Simulation summary

Σ9 (114)[1-10] symmetric tilt grain boundary in diamond-cubic Si; PBEsol (remark: from thin grains and few k-points, so it can be tenths of an eV off; a lower structure may exist; may depend on the cell's size); highest occupied level relative to the bulk valence band maximum: -0.22 eV; lowest empty level relative to the bulk conduction band minimum: 0.16 eV